{"compound": "hexagonal Ti", "space_group": "P6₃/mmc", "system": "Si diffusion by exchange with a vacancy, substituting for Ti, as a complex with a vacant Ti site", "method": "RPBE on r2SCAN geometries", "remark": "the same calculation in r2SCAN missed its lab check on differences between solutes", "E_a for diffusion, equilibrium c_v [eV]": 3.06, "activation energy of diffusion at a fixed vacancy concentration [eV]": 0.97}
{"compound": "amorphous HfO₂ surface bearing 6.7 OH groups per nm²", "system": "reaction Hf(NMe2)4 → HfC8H24N4(H)* (in which the surface's O-H bond parts, with what it took from the surface in brackets; Hf(NMe2)4 = tetrakis(dimethylamido)hafnium) at a full inhibitor layer of trichloro(propyl)silane (bound by Si(nPr)Cl3 + H* → SiC3H7Cl2* + HCl; 2.5 per nm²), less one molecule per cell,, simulation cell cross-section 1.19 nm²", "method": "optB88-vdW//r2SCAN+rVV10", "remark": "not checked against measurements; a product has no bond to the surface, and might desorb; one patch of a glass that a learned potential made", "final-state energy with products adsorbed, relative to reactants at infinite separation [eV]": -1.40}
{"compound": "random fcc Ag₀.₅Au₀.₅ alloy with an intrinsic stacking fault on (111)", "system": "unsegregated", "method": "RPBE on r2SCAN geometries", "remark": "the same calculation in r2SCAN missed its lab check", "specific fault energy [mJ/m²]": 21.7}
{"compound": "fluorinated β-Ga2O3(010), with 11.6 F per nm²", "system": "reaction Ga* + 3 F* + CH3SH(g) → Ga vacancy + GaF2(SCH3)(g) + HF(g) at a top Ga atom (originally bonded to 3 F and 2 O), 1.37 nm² cell", "method": "r2SCAN+rVV10", "remark": "this method missed its lab check on which materials etch; the surface is metastable, as it has a lower form", "overall reaction energy, normalized per atom removed [eV]": 4.67}
{"compound": "bare Si(100), with buckled dimers (p(2×2))", "system": "B atom (bonded to 3 Cl, and to Si of the surface) of intact adsorbed BCl3, coverage 0.85 per nm²", "method": "HSE06 ΔSCF on r2SCAN+rVV10 geometries", "remark": "not checked against measurements; at best metastable, as a reacted form is lower", "boron 1s core-electron binding energy shift (ΔCEBE) from B bonded to 3 Cl in gaseous BCl₃ [eV]": -4.56}
{"compound": "CH₃CH(a) → CH₃(a) + CH(a) on the ruthenium (0001) surface", "method": "rev-vdW-DF2", "remark": "this method missed its lab check", "activation barrier relative to the adsorbed reactant [eV]": 0.92}
{"compound": "MFM capacitor of tetragonal (P4mm) BaTiO₃ (001) with its VN(001) top and bottom electrodes shorted", "system": "17 cation planes thick, ending in BaO, rock-salt VN strained to fit the film, abrupt single-domain model", "method": "LDA on r2SCAN+rVV10 geometries", "remark": "the same calculation in r2SCAN+rVV10 missed its lab check; carriers spilled into the film in r2SCAN+rVV10, so barriers and fields reflect a pinned band edge, not the interface; includes any change in the interface's bonding", "change in electron Schottky barrier height on polarization reversal (P away from minus toward the electrode) [eV]": -0.49}
{"compound": "Cu(111) with 1.1 F per nm² on its terrace", "system": "etch step *CuF + *F → CuF2(g) (the Cu is an adatom, and takes F from the terrace), 0.88 nm² cell", "method": "RPBE//r2SCAN+rVV10", "remark": "not checked against measurements; a higher saddle may lie on the way", "energy barrier [eV]": 0.21, "barrier for the reverse step, starting from the adsorbed products [eV]": 0.65}